rev-vdW-DF2//r²SCAN+rVV10 run on amorphous SiO2 with a methylated surface, used as a model of SiOCH, having 2.8 Si-CH3 and 1.4 OH per square nanometer, SiH3(NSi2H6) adsorbed, 1.45 nm² supercell (remark: not checked against measurements; one patch of a glass that a learned potential made; the slab may have a lower form) finished: molecular adsorption energy (negative if bound) = -0.54 eV
r²SCAN run on Ta4N3 (space group I4/mmm), Mo diffusion by exchange with a vacancy, ordered alloy, substitutional on the Ta site, paired with a Ta vacancy finished: Q_B(Mo, TS) from Bader charge analysis = 0.61 e, local magnetic moment on Mo in the transition state = 0.01 Bohr magnetons, relaxation volume ΔV_rel at the transition state = 3.5 Å³, minimum Mo-N distance at the transition state = 2.10 Å, minimum Mo-Ta distance at the transition state = 2.54 Å
HSE06 ΔSCF on r²SCAN+rVV10 geometries run on bare InP(110), surface In atom (bonded to 3 P, and to Cl of the adsorbate; 0.3 Å below the adsorbate-free surface's top heavy atom) beside reacted HCl (split into Cl (on In) and H (on P)), coverage 0.68 per nm² (remark: its lab check passed, but had no case like this; its calibration, in a metal, may not carry over; other products may be lower) finished: BE(In 3d5/2) relative to E_vac of the surface prior to adsorption (single-line experimental calibration) = 448.85 eV
binary-encounter-Bethe (BEB) theory on Hartree-Fock orbitals with an ωB97M-V threshold run on gaseous SnCl3(NMe2), name: trichloro(dimethylamido)tin (remark: not checked against measurements) finished: peak electron-impact TICS = 19.4 Å², electron energy at the ionization cross section maximum = 73 eV
rev-vdW-DF2//r²SCAN+rVV10 run on otherwise H-covered Ge(001)-2×1, reaction SiH3* + H* → SiH2* + H2(g) (elimination from an adsorbed fragment; the group's H leaves with the other site's H) at the two atoms of one dimer (Ge-SiH3 and Ge-H), 2.56 nm² cell (remark: not checked against measurements; a spin crossing wasn't calculated) finished: E_a = 2.07 eV, max(E_j − E_i) over all states i and later states j of the reaction path, including the desorbed state = 2.17 eV
r²SCAN run on In-Ga-Zn oxide (amorphous, 1:1:2 metal atomic ratio), In atom (bonded to 5 O at 2.08 to 2.35 Å), non-defective cell, melt-quench realization 4 (remark: such values missed their lab check, which had only other elements; a learned potential made the glass) finished: ¹¹⁵In NMR quadrupolar coupling parameter C_Q = -245 MHz, electric field gradient asymmetry parameter = 0.54
LAK on r²SCAN geometries run on amorphous In-Ga-Zn oxide (In:Ga:Zn = 3:1:1), O atom (bonded to 2 In, 1 Ga and 1 Zn; 3.59 Å from the defect) at interstitial H (charge +1; as a hydroxyl; nearest metals In at 2.6 Å, In at 2.7 Å, In at 2.8 Å, Ga at 2.8 Å and In at 3.0 Å) (remark: such values missed their lab check; a learned potential made the glass) finished: ¹⁷O QCC (C_Q) = 1.64 MHz
ωB97M-V//ωB97X-D3(BJ) run on gaseous Ge(OH)(OtBu), name: (tert-butoxo)(hydroxo)germanium finished: Ge 4p weight in the excess-electron MO of the relaxed anion = 85 %, O 2p weight in the excess-electron MO of the relaxed anion = 8 %, portion of the geometry-optimised anion's extra-electron orbital falling outside the shells occupied in the free atoms = 4 %, excess-electron orbital RMS radius (optimised anion) = 2.1 Å
HSE06 on r²SCAN geometries run on In-Ga-Zn oxide (amorphous, 1:4:1 metal atomic ratio), O atom (bonded to 2 Ga and 1 Zn; 2.73 Å from the defect) at interstitial H (charge -1; as H on metal; nearest metals Ga at 1.5 Å, Zn at 1.7 Å, Ga at 2.9 Å, Ga at 3.3 Å and Ga at 3.4 Å) (remark: such values missed their lab check; a learned potential made the glass; usually not the lowest form at this charge) finished: ¹⁷O QCC (C_Q) = 5.12 MHz
ωB97X-D3(BJ) run on gas-phase reaction between NbBr5 and SiF2 yielding the insertion product Nb(SiBrF2)Br4 finished: entropy of reaction at 298 K and 1 bar = -171.0 J/(mol K), ΔZPE of reaction = 7.9 kJ mol⁻¹
r²SCAN run on amorphous InGaZnO4 of low density (5.24 g/cm³), Ga atom (bonded to 4 O; 2.59 Å from the defect) at an O vacancy (charge +2; the missing O was bonded to 2 Ga and 1 Zn; nearest metals Ga at 2.2 Å, Zn at 2.3 Å, Ga at 2.6 Å, Zn at 3.0 Å and Ga at 3.3 Å) (remark: such values missed their lab check; a learned potential made the glass; the structure isn't a minimum in HSE06; includes a lasting rearrangement of the glass) finished: gallium-71 quadrupolar coupling C_Q = 34.7 MHz, electric field gradient asymmetry parameter = 0.37
rev-vdW-DF2 run on hydroxylated monoclinic HfO2(-111), with 2.3 terminal OH and 2.3 bridging OH per nm², band of the bend of OH bonded to two Hf (the highest in wavenumber of 5 such; 2 modes per cell) at the reacting site after the step (O)2HfCl2* + H2O → (O)2HfCl(OH)* + HCl (earlier: HfCl4 binds at O-H and loses Cl as HCl, then the grafted group loses Cl as HCl to another O-H), 1.3 nm² cell (remark: not checked against measurements; the product may have lower forms) finished: IR band intensity per simulation cell (electric field along the surface normal) = 1.3 km/mol
r²SCAN+rVV10 run on wurtzite-type GaN with boron substituted on 16.7% of the cation sites, (0001) growth plane, -3% biaxial strain, disorder represented by a single quasi-random Ga40B8N48 supercell finished: V per cation = 19.65 Å³, ratio of the c to the a lattice parameter = 1.718, average internal parameter u = 0.3720, σ_∥ (mean in-plane stress, tensile positive) = -16.7 GPa
B2GP-PLYP-D3(BJ)//ωB97X-D3(BJ) run on dissociative attachment of a free electron to an isolated HfF molecule producing Hf and F⁻ (remark: not checked against measurements; an atom's spin-orbit lowering may be too small) finished: thermodynamic threshold energy at 0 K = 3.52 eV
ωB97M-V//ωB97X-D3(BJ) run on gaseous Ga(OSiH3), name: (siloxo)gallium (remark: more diffuse functions might bind the anion more; the ion is at best metastable) finished: Ga 4p weight in the excess-electron MO of the relaxed anion = 95 %, excess-electron orbital RMS radius (optimised anion) = 2.8 Å
ωB97X-D3(BJ) run on exit-channel complex of the gas-phase Sn(CH3)4 + AlH3 → SnH(CH3)3 + AlH2(CH3) ligand exchange, 2S+1 = 1 finished: relative entropy at 298 K and 1 bar (vs. separated reactants) = -119.8 J/(mol K), Sn–Al distance for the extra bond between the two reactants = 3.19 Å, bond order (Mayer) of the additional Sn···Al bonding interaction between the reactants = 0.17, sum of Hirshfeld charges on the atoms of the first reactant = 0.10 e
transition-state theory on HSE06-D3(BJ)//r²SCAN+rVV10 run on amorphous Si3N4 with 4.3 NH2 and 4.3 NH per nm², trichloro(cyclopentadienyl)hafnium adsorbed on a full inhibitor layer of acetylacetone (enol) (bound by Hacac + NH2* → C5H7O2* + NH3; 3.4 per nm²), 1.16 nm² cell (remark: not checked against measurements; one patch of a glass that a learned potential made; the slab has a lower form; with estimated vibrations) finished: Arrhenius activation energy of molecular desorption at 250 °C = 1.14 eV, log10 of the molecular desorption rate constant in s⁻¹ at 150 °C = 7.1, log10 of the molecular desorption rate constant in s⁻¹ at 250 °C = 9.7, log10 of the molecular desorption rate constant in s⁻¹ at 350 °C = 11.5
LAK ΔSCF on r²SCAN geometries run on amorphous ternary oxide containing gallium and zinc in a mole ratio of 1 to 5, Zn atom (neighbours O at 1.89, 1.99 and 2.08 Å; H at 1.56 Å; nearest metal Zn at 2.80 Å; 1.56 Å from the defect) at an O vacancy holding one H (charge -1; as H on metal; the missing O was bonded to 4 Zn; nearest metals Zn at 1.7 Å, Zn at 2.1 Å, Zn at 2.2 Å, Zn at 2.7 Å and Ga at 3.1 Å) (remark: not checked against measurements; a learned potential made the glass; it may ionize in a larger cell; metals trap two of the electrons, and in HSE06 such forms are almost never as stable as charge +1; without the cell's charged background, about 0.2 eV higher per unit of positive charge) finished: ΔBE(Zn 2p) relative to the Zn mean in the defect-free film = -0.31 eV
PBEsol run on PtBi2 (space group P31m), r2SCAN structure (remark: without dispersion, so weakly bound layers or chains may lie too far apart) finished: ρλ along the a axis at constant λ = 32.6 ×10⁻¹⁶ Ω m², ρ₀λ product along c (constant mean free path approximation) = 25.0 ×10⁻¹⁶ Ω m², ratio λ/⟨σ⟩ of mean free path to direction-averaged conductivity (constant λ) = 29.6 ×10⁻¹⁶ Ω m²
r²SCAN+rVV10 run on zinc-blende-type AlN alloyed with Er at a cation fraction of 33.3%, σ = 0, single SQS configuration, Al32Er16N48 (remark: not checked against measurements) finished: lattice parameter a = 4.634 Å
optB88-vdW//rev-vdW-DF2 run on C2H2 on the (111) surface of nickel (remark: the same calculation in rev-vdW-DF2 missed its lab check on binding energies) finished: adsorption free energy in the harmonic approximation at 200 °C and 10 Pa = -1.42 eV, adsorption free energy in the harmonic approximation at 300 °C and 10 Pa = -1.16 eV, adsorption free energy in the harmonic approximation at 400 °C and 10 Pa = -0.91 eV
r²SCAN+rVV10 run on a-Hf2Si2O5N2, reaction Hf-N + NH3 → Hf-NH2 + H-N of one molecule with one Hf-N bond, at one 2.06 Å bond picked for a low transition state, with the attacked Hf bonded to 3 O and 2 N, and the leaving N to 4 Hf at angles of 94°, 103° and 136° to the bond, in the product (remark: a learned potential made the glass; other bonds change too; the attacked bond doesn't fully break) finished: r(Hf_attacked–N_leaving) = 2.31 Å, distance between the attacked Hf and the N of the molecule = 2.21 Å, distance d(N–H) between the molecule's N and the H being transferred = 2.98 Å, distance of the transferred hydrogen atom from the leaving nitrogen atom = 1.04 Å
PBEsol on r²SCAN+rVV10 geometries run on N vacancy at the 180° domain wall on (10-10) in wurtzite AlN, IDB* zigzag inversion boundary, net charge +3 on the defect, defect density on the wall 1 per 93 Å², wall moving as a whole flat front (remark: not checked against measurements; uncorrected for its images' field, which can attract the wall) finished: ΔE‡ of the domain-wall step through the defect, easier direction = 1.905 eV, migration barrier for the domain-wall step through the defect, harder direction = 2.872 eV, highest overall energy barrier for domain-wall motion past the defect in the easier direction = 3.407 eV, overall energy barrier for the domain wall to pass the defect, harder direction = 3.571 eV
RPBE//rev-vdW-DF2 run on Ru(C2H5)Cp(CO)2 adsorbed on Ru(0001) precovered with 5.0 C2H5 per nm², 1.59 nm² cell (remark: the same calculation in rev-vdW-DF2 missed its lab check on clean surfaces; the layer rearranges into a higher form than its reference, and a lower one may exist; the search may have missed a lower arrangement of the layer) finished: adsorption energy E_ads (negative = bound) = 2.69 eV